Compound	Space group	Theory	Result	observed
AlGe2Ru2	I4/mmm, #139	DFT (r2SCAN)	theoretical density 8.82 g/cm³; decomposition energy ΔE_d (compound minus competing phases) 147 meV atom⁻¹; E_coh 5.11 eV/atom; DOS at the Fermi level 0.31 per eV per atom	-
AlCd2LiS6Zn2	P21, #4	r2SCAN+rVV10	theoretical density 3.80 g/cm³; decomposition energy ΔE_d (compound minus competing phases) 7 meV atom⁻¹; E_coh 3.55 eV/atom	-
MgO3Te	R-3, #148	r2SCAN+rVV10	theoretical density 4.54 g/cm³; E_coh 4.51 eV/atom	-
Au8Cu2Pd5Zr5	P2/c, #13	DFT (r2SCAN)	theoretical density 13.12 g/cm³; decomposition energy ΔE_d (compound minus competing phases) 32 meV atom⁻¹; E_coh 4.81 eV/atom	-
Cu2NiSr3	P-3m1, #164	DFT (r2SCAN)	theoretical density 4.09 g/cm³; decomposition energy ΔE_d (compound minus competing phases) 11 meV atom⁻¹; E_coh 3.02 eV/atom; DOS at the Fermi level 0.54 per eV per atom	-
HNi2	Pbcn, #60	DFT (r2SCAN)	theoretical density 8.52 g/cm³; decomposition energy ΔE_d (compound minus competing phases) 54 meV atom⁻¹; E_coh 3.84 eV/atom; DOS at the Fermi level 1.26 per eV per atom	-
Ba3InIrO3	P4/nmm, #129	DFT (r2SCAN)	theoretical density 7.47 g/cm³; decomposition energy ΔE_d (compound minus competing phases) 149 meV atom⁻¹; E_coh 4.98 eV/atom; DOS at the Fermi level 0.28 per eV per atom	-
AcB4C2La	R-3m, #166	DFT (r2SCAN)	theoretical density 6.66 g/cm³; decomposition energy ΔE_d (compound minus competing phases) 58 meV atom⁻¹; E_coh 6.38 eV/atom; DOS at the Fermi level 0.32 per eV per atom	-
Mg2O6V2Zr	Pnma, #62	r2SCAN+U	theoretical density 4.71 g/cm³	-
Ac2CaTe6Zr	P21/c, #14	r2SCAN+rVV10	theoretical density 6.46 g/cm³; decomposition energy ΔE_d (compound minus competing phases) 37 meV atom⁻¹; E_coh 4.72 eV/atom	-
AuBa24O36Zr5	P-1, #2	r2SCAN0	theoretical density 6.29 g/cm³; decomposition energy ΔE_d (compound minus competing phases) 68 meV atom⁻¹	-
Zr4Si3As4Te	Pmm2	DFT (r2SCAN)	theoretical density 6.35 g/cm³; decomposition energy ΔE_d (compound minus competing phases) 59 meV atom⁻¹; E_coh 5.07 eV/atom; DOS at the Fermi level 0.26 per eV per atom	-
As5LiO12	Pm, #6	r2SCAN+rVV10	theoretical density 4.97 g/cm³; decomposition energy ΔE_d (compound minus competing phases) 23 meV atom⁻¹; E_coh 4.23 eV/atom	-
AgCa2Sb	Fm-3m, #225	r2SCAN+rVV10	theoretical density 4.93 g/cm³; decomposition energy ΔE_d (compound minus competing phases) 105 meV atom⁻¹; E_coh 3.36 eV/atom; DOS at the Fermi level 0.04 per eV per atom	-
FeIr2Mn	Cmcm, #63	DFT (r2SCAN)	theoretical density 15.22 g/cm³; decomposition energy ΔE_d (compound minus competing phases) 63 meV atom⁻¹; E_coh 5.81 eV/atom; DOS at the Fermi level 0.63 per eV per atom	-
Ge4Ir4Sr	P4/mmm, #123	DFT (r2SCAN)	theoretical density 10.54 g/cm³; E_coh 5.50 eV/atom; DOS at the Fermi level 0.454 per eV per atom	-
Ni3Pt7Si	Cmcm, #63	DFT (r2SCAN)	theoretical density 16.39 g/cm³; decomposition energy ΔE_d (compound minus competing phases) 133 meV atom⁻¹; E_coh 5.48 eV/atom; DOS at the Fermi level 0.70 per eV per atom	-
triclinic Bi2Rh	-	optB86b-vdW	theoretical density 11.31 g/cm³; decomposition energy ΔE_d (compound minus competing phases) -56 meV atom⁻¹; DOS at the Fermi level 0.24 per eV per atom	Bi2Rh (β): density = 11.6 g/cm³ (pycnometric)
LiSSbSe	Pnma, #62	r2SCAN+rVV10	theoretical density 4.26 g/cm³; decomposition energy ΔE_d (compound minus competing phases) 23 meV atom⁻¹; E_coh 3.29 eV/atom	-
Cu3LiMgS7Si2	Cc, #9	DFT (r2SCAN)	theoretical density 3.23 g/cm³; decomposition energy ΔE_d (compound minus competing phases) 35 meV atom⁻¹; E_coh 4.05 eV/atom	-
RbKSbOF5	Cm	r2SCAN+rVV10	theoretical density 4.20 g/cm³; E_coh 4.00 eV/atom	-
O6TeY2	P212121, #19	DFT (r2SCAN)	theoretical density 5.61 g/cm³; decomposition energy ΔE_d (compound minus competing phases) -120 meV atom⁻¹; E_coh 5.85 eV/atom	-
Eu2MoO6	C2/c, #15	DFT (r2SCAN)	theoretical density 6.85 g/cm³; decomposition energy ΔE_d (compound minus competing phases) -57 meV atom⁻¹; E_coh 5.84 eV/atom	-
Rb2Ti2O5	C2/m	DFT (r2SCAN)	theoretical density 3.85 g/cm³; decomposition energy ΔE_d (compound minus competing phases) -12 meV atom⁻¹; E_coh 5.69 eV/atom	-
Fe12O13	P1, #1	r2SCAN+U+rVV10	theoretical density 5.62 g/cm³	-
Pt4ScZn3	P4/mmm, #123	DFT (r2SCAN)	theoretical density 14.25 g/cm³; decomposition energy ΔE_d (compound minus competing phases) 64 meV atom⁻¹; E_coh 4.69 eV/atom; DOS at the Fermi level 0.29 per eV per atom	-
CaCu2O3	Pmmn	r2SCAN+U+rVV10	theoretical density 5.09 g/cm³	-
PuGa3	P63/mmc	DFT (r2SCAN)	theoretical density 9.65 g/cm³; decomposition energy ΔE_d (compound minus competing phases) -11 meV atom⁻¹; E_coh 3.41 eV/atom; DOS at the Fermi level 0.67 per eV per atom	density = 9.48 g/cm³ (Ni3Sn type, X-ray)
B2BaS	P4/nmm, #129	r2SCAN+rVV10	theoretical density 4.25 g/cm³; decomposition energy ΔE_d (compound minus competing phases) 21 meV atom⁻¹; E_coh 5.72 eV/atom	-
BaO4Pt3	Pm-3n, #223	DFT (r2SCAN)	theoretical density 12.20 g/cm³; decomposition energy ΔE_d (compound minus competing phases) 172 meV atom⁻¹; E_coh 4.88 eV/atom; DOS at the Fermi level 0.15 per eV per atom	-
Bi2Te3	P-3m1	r2SCAN+rVV10	theoretical density 7.46 g/cm³; decomposition energy ΔE_d (compound minus competing phases) -59 meV atom⁻¹; E_coh 2.79 eV/atom	Bi2Te3 (R-3m): density = 7.73 g/cm³ (298 K), cohesive energy = 2.34 eV per atom (heats of formation)
Ca3CsIr	P21/c, #14	DFT (r2SCAN)	theoretical density 3.15 g/cm³; E_coh 2.97 eV/atom; DOS at the Fermi level 0.55 per eV per atom	-